Computed values

* ordered CdTe₀.₂₅Se₀.₇₅ (P4̄3m): rSCAN (remark: doubtful: it includes the strain energy of another functional's geometry) energy of mixing ΔE_mix (reference states: CdTe and CdSe, both in space group F4̄3m) 11.61 meV/atom